Computed values

* chalcopyrite copper thiogallate, Re_Ga defect, site fraction 1/8: LDA (remark: doubtful: it includes the strain energy of another functional's geometry) substitution energy 3.01 eV
* Rb2SeF4Br2 (space group I4/mmm, tetragonal), Cs_Rb defect, site fraction 1/8: HSE06 (remark: doubtful: it includes the strain energy of another functional's geometry) substitution energy -0.03 eV
* Ti2Mo2C3 (space group R-3m, rhombohedral), N_C defect (next to 6 Ti), site fraction 1/12: PBEsol substitution energy -2.33 eV
* Bi2Te (space group P-3m1, trigonal), Mn_Bi defect (site 2 of 3), site fraction 1/24: MACE-MPA-0+D3(BJ) (machine-learned potential) substitution energy 0.29 eV
* Pt4GaSn (space group P4/mmm), Cd substituting for Ga, 1 in 4: r²SCAN+SOC (remark: doubtful: it includes the strain energy of another functional's geometry) substitution energy 1.96 eV
* kyanite (Al2SiO5), Cu_Si defect (site 2 of 2), site fraction 1/8: r2SCAN (remark: doubtful: the cell isn't fully relaxed) substitution energy 10.17 eV
* chalcopyrite silver indium disulfide, Cr_In defect, site fraction 1/10: r2SCAN substitution energy 0.75 eV
* KNbO3 (potassium metaniobate) (space group Amm2, orthorhombic), Ir_Nb defect, site fraction 1/6: PET-OMat-S (machine-learned potential) substitution energy 7.62 eV
* WO3 (tungstia) (space group Pbcm, orthorhombic), N_O defect (site 1 of 3), site fraction 1/24: r²SCAN+rVV10 substitution energy 4.83 eV
* chalcopyrite silver indium ditelluride, Pt_Ag defect, site fraction 1/8: PBEsol substitution energy 0.73 eV
* Ba2CoAgN (space group P4/mmm, tetragonal), Zn_Co defect, site fraction 1/6: PBEsol (remark: doubtful: the cells may differ in a second way, such as a distortion that only some of them made, so their differences needn't come from the stated change) substitution energy 0.96 eV
* In2AlN3 (space group R3), C substituting for N (site 2 of 4), 1 in 24: HSE06 (remark: doubtful: it includes the strain energy of another functional's geometry) substitution energy 4.01 eV
* Sn3GeSi10 (space group Cm, monoclinic), Bi_Si defect (site 9 of 10), site fraction 1/50: optPBE-vdW (remark: doubtful: it includes the strain energy of another functional's geometry) substitution energy 1.46 eV
* IrRh3 (space group I4/mmm), Au substituting for Rh (site 1 of 2), 1 in 24: SevenNet-0 (machine-learned potential) substitution energy 0.68 eV
* MgCr2Te4 (space group I4_1/amd, tetragonal), Co_Cr defect, site fraction 1/8: vdW-DF2 (remark: doubtful: it includes the strain energy of another functional's geometry) substitution energy 0.90 eV
* ordered Mg0.25Hg0.25Zn0.5S (space group I-42m, tetragonal), Sb_S defect, site fraction 1/16: PBEsol (remark: doubtful) substitution energy 2.72 eV
* Al5NAs3Sb (space group P1, triclinic), Bi_Sb defect, site fraction 1/4: vdW-DF3-opt1 (remark: doubtful: it includes the strain energy of another functional's geometry) substitution energy 0.64 eV
* LiP (space group P21/c), Sn substituting for P (4-fold site), 1 in 32: r2SCAN substitution energy 1.52 eV
* Mg2Ti4CN (space group P-3m1), B substituting for C, 1 in 4: PBEsol substitution energy 1.44 eV
* TaMo3S6Se2 (space group P-6m2, hexagonal), P_S defect (site 3 of 3), site fraction 1/18: r²SCAN+SOC (remark: doubtful: it includes the strain energy of another functional's geometry) substitution energy 1.72 eV
* TaNb4Si3 (space group C2/c, monoclinic), Ga_Si defect (next to 8 Nb and 2 Si), site fraction 1/12: HSE06 substitution energy 0.91 eV
* chalcopyrite copper aluminium ditelluride, Pb_Al defect, site fraction 1/8: PBEsol substitution energy 1.29 eV
* TiMoCoAl (space group F-43m, cubic), Mn_Mo defect, site fraction 1/8: PET-OMat-S (machine-learned potential) substitution energy -0.71 eV
* anti-CdI2-type dititanium monoxide, N_O defect, site fraction 1/9: PBEsol substitution energy 1.33 eV